* Bi2Ge2O7 [Fd-3m, cubic]: PBEsol formation energy per atom -1.52 eV/atom